When a neutral Se vacancy (site 1 of 2) in ZnCd3Se2Te2 in R3m, No. 160 (32-atom supercell, elemental reference states) is calculated with HSE06 hybrid DFT (remark: doubtful: it includes the strain energy of another functional's geometry), the defect formation energy is 3.28 eV.
We ran DFT (PBEsol) on a neutral Ca vacancy (next to 4 Ca and 12 Ni) in Ca3LaNi8 in R3m (36-atom cell, from the pure elements) and found that its defect formation energy is 1.13 eV.